Formula & Symmetry & Case & Functional & Density of states within about 0.2 eV of the Fermi level [states/eV per atom] \\
\hline
Ga2AsSb & P-4m2 & P = 1 GPa & DFT-PBE & 0.390 \\